Formula, Space group, Case, Method, Result
WRuNi₂, I4/mmm, -, GGA-PBEsol, N(E) within ~0.2 eV of EF 1.076 states/eV per atom; average electron speed at the Fermi level 2.492 10⁵ m/s
Ta₇Mo₅, Cmmm, "zirconium substitutional on tantalum (next to 8 Ta), 1 out of 14", r²SCAN, N(E) within ~0.4 eV of EF 0.837 states/eV per atom
HfNiSi, F-43m, -, MACE-MPA-0 (machine-learned potential), average volume per atom 16.0 Å^3/atom
La₂STe₂, Cmc2₁, "(010) surface, 8.8 Å thick film", HSE06, nearest-neighbor distance averaged over all atoms 2.890 Å; vertical distance between the film's topmost and bottommost nuclei 7.042 Å; smallest interatomic separation 2.649 Å
In₂Si₂TeS₅, -, 2D sheet, HSE06, direction-averaged hole mass mh (harmonic mean) 0.557 m0
D022 TaAl₃, -, "zirconium substitutional on tantalum, 11.1% Zr doping", LDA, N(E) within ~0.4 eV of EF 0.199 states/eV per atom
Y₃ScC₂Se₂, P3m1, "(11-20) surface, 5.5 Å thick film", HSE06, nearest-neighbor distance averaged over all atoms 2.401 Å; vertical distance between the film's topmost and bottommost nuclei 4.620 Å; smallest interatomic separation 2.130 Å
Zn7S4Se3, R3, "Cl substituting for Se, 1 in 6", GGA-PBEsol, ΔE_sub 1.36 eV